formula; symmetry; method; remark; formation energy from the elements [eV/atom]
GeZr3O8; Pmm2; DFT (PBEsol); doubtful: it includes the strain energy of another functional's geometry; -3.0
HgMnSe2; R3m; DFT (PBE); -; -0.3